First-principles data

formula	case	functional	remark	result
gas-phase reaction SiF3N(CH3)2 → CH3NCH2 + SiHF3	-	PBE0-D3(BJ)	the same calculation in ωB97M-V missed its lab check on main-group barriers	activation enthalpy at 298 K (one step) 320.3 kJ/mol; activation entropy at 298 K and 1 bar (one step) 1 J/(mol K)
gas-phase reaction MoCp(allyl)(CO)2 + NH3 → MoCp(NH2)(CO)2 + propene	-	ωB97M(2)//PBE0-D3(BJ)	not checked against measurements; the barrier from the reactants' complex may be much higher	activation enthalpy at 298 K (one step, from separated reactants) 129.9 kJ/mol
gas-phase reaction As(OMe)3 → AsH(OMe)2 + HCHO	-	r2SCAN-D4//PBE0-D3(BJ)	not checked against measurements	activation enthalpy at 298 K (one step) 196.5 kJ/mol
the gas-phase addition RuOF4 + HCl → Ru(OH)ClF4	-	ωB97M-V//ωB97X-D3(BJ)	not checked against measurements; a structure keeps a stray imaginary mode; spin-contaminated	activation enthalpy at 298 K (from separated reactants, singlet path) 160.3 kJ/mol
gas-phase reaction Ru(cymene) + Si(OH)(NH2)3 → RuH(OSi(NH2)3)(cymene)	second reactant: a molecular model of a silanol on nitride; surface modeled: silicon nitride; cymene: p-cymene	r2SCAN-D4//ωB97X-D3(BJ) (ωB97X-V for some structures)	not checked against measurements; another of the model's groups binds in the highest saddle, which may lie too low	activation enthalpy at 298 K (from separated reactants, singlet path) -108.3 kJ/mol
the gas-phase reaction Si(CH3)3(OCH3) + Si(OH)2(OSiH3)2 → Si(CH3)3(OSi(OH)(OSiH3)2) + CH3OH	second reactant: a molecular model of a geminal silanol; surface modeled: silica	ωB97M-V//ωB97X-D3(BJ)	not checked against measurements	activation enthalpy at 298 K (from separated reactants, singlet path) 88.9 kJ/mol
gas-phase reaction SiMeCl3 + NH3 → SiCl3(NH2) + CH4	-	ωB97M-V//PBE0-D3(BJ)	not checked against measurements; the barrier from the reactants' complex may be much higher	activation enthalpy at 298 K (one step, from separated reactants) 205.6 kJ/mol; Gibbs energy of activation at 298 K and 1 bar (one step, from separated reactants) 249 kJ/mol; Gibbs energy of activation at 500 K and 1 bar (one step, from separated reactants) 280 kJ/mol; Gibbs energy of activation at 700 K and 1 bar (one step, from separated reactants) 311 kJ/mol
the gas-phase reaction Hf(NMe2)3(NiPr2) → HfH(NMe2)3 + iPrN=CMe2	-	ωB97M-V//PBE0-D3(BJ)	not checked against measurements; the saddle lies below the separated products	activation enthalpy at 298 K (one step) 151.0 kJ/mol; Gibbs energy of activation at 298 K and 1 bar (one step) 157 kJ/mol; Gibbs energy of activation at 500 K and 1 bar (one step) 159 kJ/mol; Gibbs energy of activation at 700 K and 1 bar (one step) 160 kJ/mol
gas-phase reaction Rh(CH2CHCH2)3 → Rh(CH2CHCH2) + CH2CHCH2CH2CHCH2	-	PBE0-D3(BJ)	the same calculation in ωB97M-V missed its lab check on main-group barriers; the saddle lies below the separated products	activation enthalpy at 298 K (one step) 113.9 kJ/mol; activation entropy at 298 K and 1 bar (one step) -9 J/(mol K)
gas-phase reaction CH2CCHC(CH2)OH → CH2CCHCCH + H2O	-	ωB97M(2)//PBE0-D3(BJ)	the same calculation in ωB97M-V missed its lab check on main-group barriers	activation enthalpy at 298 K (one step) 294.6 kJ/mol
gas-phase reaction SiH3(NEt2) + H2O → SiH2(NEt2)(OH) + H2	-	ωB97M-V//PBE0-D3(BJ)	not checked against measurements; the barrier from the reactants' complex may be much higher	activation enthalpy at 298 K (one step, from separated reactants) 122.8 kJ/mol; Gibbs energy of activation at 298 K and 1 bar (one step, from separated reactants) 172 kJ/mol; Gibbs energy of activation at 500 K and 1 bar (one step, from separated reactants) 206 kJ/mol; Gibbs energy of activation at 700 K and 1 bar (one step, from separated reactants) 239 kJ/mol
the gas-phase reaction TeEt2 + NH3 → TeEt(NH2) + C2H6	-	r2SCAN-D4//PBE0-D3(BJ)	not checked against measurements; the barrier from the reactants' complex may be much higher	activation enthalpy at 298 K (one step, from separated reactants) 257.6 kJ/mol
the gas-phase reaction MoCl5 + HOSiH2OSiH2OH → Mo(OSiH2OSiH2OH)Cl4 + HCl	path: proton relay through the neighboring OH; second reactant: a molecular model of a pair of neighbouring silanols; surface modeled: silica	PBE0-D3(BJ)//ωB97X-D3(BJ)	not checked against measurements; the direct proton transfer may be lower	activation enthalpy at 298 K (from separated reactants, doublet path) -22.2 kJ/mol
the gas-phase reaction GaH2Me → GaH + CH4	-	CCSD(T)//PBE0-D3(BJ)	not checked against measurements	activation enthalpy at 298 K (one step) 260.6 kJ/mol
the gas-phase reaction IrCl(PF3)2 + NH3 → Ir(NH2)(PF3)2 + HCl	-	ωB97M-V//PBE0-D3(BJ)	not checked against measurements; the saddle lies below the separated products; the barrier from the reactants' complex may be much higher	activation enthalpy at 298 K (one step, from separated reactants) 52.3 kJ/mol; Gibbs energy of activation at 298 K and 1 bar (one step, from separated reactants) 96 kJ/mol; Gibbs energy of activation at 500 K and 1 bar (one step, from separated reactants) 127 kJ/mol; Gibbs energy of activation at 700 K and 1 bar (one step, from separated reactants) 157 kJ/mol
the gas-phase reaction Al(CH3CH(CH2)CH3)2(Me-amd) → Al(CH3CH(CH2)CH2)(Me-amd) + CH3CH(CH3)CH3	Me-amd: N,N'-dimethylacetamidinate	PBE0-D3(BJ)	the same calculation in ωB97M-V missed its lab check on main-group barriers	activation enthalpy at 298 K (one step) 225.1 kJ/mol; activation entropy at 298 K and 1 bar (one step) -18 J/(mol K)
gas-phase reaction RuHF2 → RuF + HF	-	CCSD(T)//PBE0-D3(BJ)	not checked against measurements; the saddle lies below the separated products	activation enthalpy at 298 K (one step) 146.5 kJ/mol
the gas-phase silylation Ti(N(CH3)2)2Cl2 + SiH4 → Ti(N(CH3)2)(SiH3)Cl2 + HN(CH3)2	-	ωB97M-V//ωB97X-D3(BJ)	not checked against measurements	activation enthalpy at 298 K (from separated reactants, singlet path) 149.9 kJ/mol
gas-phase reaction OCHNCO → NHCO + CO	-	ωB97M-V//PBE0-D3(BJ)	this method missed its lab check on main-group barriers	activation enthalpy at 298 K (one step) 231.1 kJ/mol
gas-phase reaction TaF4(NiPr2) → TaHF4 + iPrN=CMe2	-	PBE0-D3(BJ)	not checked against measurements; the saddle lies below the separated products	activation enthalpy at 298 K (one step) 174.9 kJ/mol; activation entropy at 298 K and 1 bar (one step) -12 J/(mol K)
the gas-phase reaction MoCl4(thf)2 + H2 → MoHCl3(thf)2 + HCl	thf: tetrahydrofuran	PBE0-D3(BJ)	not checked against measurements; oxidative addition wasn't searched	activation enthalpy at 298 K (one step, from separated reactants) 128.1 kJ/mol; activation entropy at 298 K and 1 bar (one step, from separated reactants) -105 J/(mol K)
gas-phase reaction Al(CH3CH(CH3)O)(CH3)2 + SiH3OH → Al(CH3CH(CH3)O)(OSiH3)(CH3) + CH4	second reactant: a molecular model of a lone silanol, in its smallest model; surface modeled: silica	ωB97M-V//ωB97X-D3(BJ)	not checked against measurements	activation enthalpy at 298 K (from separated reactants, singlet path) -18.7 kJ/mol
gas-phase reaction AlH(CH3)2 → Al(CH3) + CH4	-	CCSD(T)//PBE0-D3(BJ)	the same calculation in ωB97M-V missed its lab check on main-group barriers	activation enthalpy at 298 K (one step) 305.9 kJ/mol
gas-phase reaction Al(CH2CHCH2)(CH3)2 → Al(CH3) + CH3CH2CHCH2	-	r2SCAN-D4//PBE0-D3(BJ)	the same calculation in ωB97M-V missed its lab check on main-group barriers	activation enthalpy at 298 K (one step) 236.9 kJ/mol
gas-phase reaction MoEt6 → MoHEt5 + C2H4	-	ωB97M-V//PBE0-D3(BJ)	not checked against measurements	activation enthalpy at 298 K (one step) 80.0 kJ/mol; Gibbs energy of activation at 298 K and 1 bar (one step) 79 kJ/mol; Gibbs energy of activation at 500 K and 1 bar (one step) 77 kJ/mol; Gibbs energy of activation at 700 K and 1 bar (one step) 75 kJ/mol
gas-phase reaction Ti(NHMe)4 → TiH(NHMe)3 + HN=CH2	-	ωB97M(2)//ωB97M-V	not checked against measurements; the saddle lies below the separated products	activation enthalpy at 298 K (one step) 182.2 kJ/mol
gas-phase reaction AlH(N(CH3)2)2 → AlH2(N(CH3)2) + CH3NCH2	-	CCSD(T)//PBE0-D3(BJ)	the same calculation in ωB97M-V missed its lab check on main-group barriers	activation enthalpy at 298 K (one step) 181.9 kJ/mol
formation of IrHCl2(CO)2 from IrCl(CO)2 and HCl by gas-phase oxidative addition	-	r2SCAN-D4//ωB97X-D3(BJ)	the same calculation in ωB97M-V missed its lab check on activation energies	activation enthalpy at 298 K (from separated reactants, singlet path) -39.1 kJ/mol
metathesis reaction SiHCl3 + Zn(C2H5)2 → SiHCl2CH2CH3 + Zn(C2H5)Cl in the gas phase	-	PW6B95-D3(BJ)//ωB97X-D3(BJ)	not checked against measurements	activation enthalpy at 298 K (from separated reactants, singlet path) 57.6 kJ/mol
gas-phase reaction Pb(NEtMe)2 → Pb(NHMe)(NEtMe) + C2H4	-	PBE0-D3(BJ)	not checked against measurements	activation enthalpy at 298 K (one step) 238.5 kJ/mol; activation entropy at 298 K and 1 bar (one step) 0 J/(mol K)
metathesis reaction Sn(CH3)4 + AlH3 → SnH(CH3)3 + AlH2(CH3) in the gas phase	-	PW6B95-D3(BJ)//ωB97X-D3(BJ)	not checked against measurements	activation enthalpy at 298 K (from separated reactants, singlet path) 11.2 kJ/mol
the gas-phase protolysis Rh(acac)(cod) + HI → Rh(cod)I + Hacac	Hacac: acetylacetone (enol), acac: acetylacetonate, cod: 1,5-cyclooctadiene	PBE0-D3(BJ)//ωB97X-D3(BJ)	the same calculation in ωB97M-V missed its lab check on activation energies; the saddle lies below the separated products	activation enthalpy at 298 K (from separated reactants, singlet path) -2.4 kJ/mol